Calculated properties

1. TiSi [Fm-3m], (110) surface, 10.7 Å film: PBE (remark: doubtful: it includes the strain energy of another functional's geometry) surface energy per unit area 2.00 J/m²
2. GaAs, (10-10) film, about 10 Å thick, with Sb for the outermost As: HSE06@PBE (remark: doubtful: the step to a band edge, which was taken from another method's bands, may not hold here) VBM depth below vacuum 4.37 eV
3. HfWN2 [P-6]: PET-OMat-S (machine-learned potential) formation enthalpy -1.10 eV atom⁻¹
4. NbWO4 [Cmmm], (010)-oriented surface, 7.0-Å-thick slab: PBEsol vacuum work function 5.23 eV
5. WSiC2 [P63mc], neutral hydrogen in an interstitial position, supercell size: 32 atoms: PBE DOS within ~0.4 eV of EF 0.387 states/eV per atom
6. IrNi2CuPtAl5 [Cm]: PBEsol formation enthalpy -0.63 eV atom⁻¹
7. HfSnO4 [Cmmm], (100) surface, 10.1 Å film: HSE06@PBE calculated bandgap 2.83 eV
8. GaSn, (100) film, about 11 Å thick, with Pb for the outermost Sn: r2SCAN vacuum work function 4.00 eV
9. ordered Mg0.75Zn0.25O [R-3m], (11-20)-oriented surface, 4.5-Å-thick slab: r2SCAN+D4 VBM depth below vacuum 4.47 eV
10. GaAlBAs3 [P3m1], (11-20)-oriented surface, 5.8-Å-thick slab: HSE06@PBE calculated minimum direct energy gap 0.925 eV
11. Ru2Ni [P-3m1], cobalt on the ruthenium site, with 12.5% cobalt: PBEsol DOS within ~0.4 eV of EF 1.317 states/eV per atom
12. TaW [Cmmm], (100)-oriented surface, 8.1-Å-thick slab: MACE-MPA-0 (machine-learned potential) surface energy per unit area 3.25 J/m²
13. W2CoB2 [Immm], (100)-oriented surface, 6.3-Å-thick slab: PBEsol surface energy per unit area 4.23 J/m²
14. BaLi2GeS4 [I-42m], (100)-oriented surface, 16.7-Å-thick slab: HSE06@PBE VBM depth below vacuum 6.82 eV
15. NbW2Si6 [C2/m], (001)-oriented surface, 9.0-Å-thick slab: PBEsol (remark: doubtful: it includes the strain energy of another functional's geometry) surface energy per unit area 2.84 J/m²
16. ordered AlP0.5As0.5 [R3m], (11-20)-oriented surface, 7.9-Å-thick slab: PBE+D3(BJ) (remark: doubtful: it includes the strain energy of another functional's geometry) surface energy per unit area 1.03 J/m²